Crystal	Symmetry	Case	Functional	Remark	Result
the gas-phase dissociative ionization e⁻ + Ge(SiMe3)Cl3 → Ge(SiMe3)Cl2⁺ + Cl + 2 e⁻	-	-	ωB97M-V//ωB97X-D3(BJ)	not checked against measurements	thermochemical threshold energy at 0 K 10.81 eV
a-SiO2 slab with 4.1 surface OH per nm²	-	reaction RuCpEt(CO)2 → Ru(C5H5)Et(CO)* + CO (RuCpEt(CO)2 = dicarbonyl(cyclopentadienyl)(ethyl)ruthenium), simulation cell cross-section 1.45 nm²	r²SCAN+rVV10	not checked against measurements; one patch of a glass that a learned potential made; the slab has a lower form	reaction energy (from the separated reactants to the adsorbed products) 1.14 eV; reaction energy (from the separated reactants to the separated products) 1.46 eV; reaction energy (from the separated reactants to the separated products, with the surface annealed) 1.31 eV; desorption energy of the gaseous product 0.32 eV
anion dissociation (SiFClBr⁻ → SiFCl + Br⁻, gas phase)	-	-	ωB97M-V//ωB97X-D3(BJ)	not checked against measurements	dissociation energy at 0 K 1.60 eV
H:Si0.5Ge0.5(100)-(2×1) with both atoms of every dimer singly H-terminated	-	O atom (in C3H7O2; bonded to C, and to Si of the surface) of reacted EtCOOH (turned into C3H7O2 (with H from the slab, on Si)), surface concentration Γ = 0.82 nm⁻²	r²SCAN+rVV10	one random arrangement of the alloy; other products may be lower	bond length O-C 1.42 Å; bond length O-Si (to the surface) 1.66 Å; height above the adsorbate-free surface's top heavy atom 1.5 Å
chain-C6 adsorbed on Al/Sc-terminated Al3Sc(111)	-	chain-C6: a chain of bare carbon atoms	rev-vdW-DF2	this method missed its lab check	formation energy (against CH4(g) and H2(g)) 10.13 eV
RuAl	Pm-3m	one He atom captured by the Al monovacancy, 7 Al and 7 Ru neighbouring He, after migration of one Ru from its own sublattice to that of Al	r2SCAN meta-GGA	not checked against measurements; the lone vacancy reconstructs, with one Ru atom moved from its own site to a site of Al	binding energy of interstitial He to the vacancy (positive if they attract, without zero-point energy) 2.99 eV; binding energy of interstitial He to the vacancy (positive if they attract, with zero-point energy) 3.00 eV
4H-SiC	P6_3mc	Si self-interstitial (Si(i)), 4H polytype, charge -2, C1 symmetry, local vibrational mode: the 3rd highest of 4 found about its light atoms, in a phonon gap	r2SCAN meta-GGA	further local modes may be missing	share of the mode's kinetic energy (on a nearby C, the lower in share of 2 such) 0.03
Ta2N	P-31m	one H atom captured by the Ta monovacancy	PBEsol on rescaled r²SCAN geometries	not checked against measurements	log10 of the vacancies per host atom needed to trap half of the H (100 °C) -7.8; log10 of the vacancies per host atom needed to trap half of the H (400 °C) -4.4; log10 of the vacancies per host atom needed to trap half of the H (800 °C) -2.7